First-principles data

According to r²SCAN+rVV10, HfCl4 adsorbed on a full inhibitor layer of (dimethylamino)trimethylsilane (bound by SiMe3(NMe2) + H* → SiC3H9* + C2H7N; 0.7 per nm²) on methylated a-SiO2 (SiOCH model) with 2.8 Si-CH3 and 1.4 OH per nm² (1.45 nm² of surface per supercell) (remark: not checked against measurements; one patch of a glass that a learned potential made; the slab may have a lower form) has a molecular E_ads, negative for exothermic adsorption of -0.45 eV.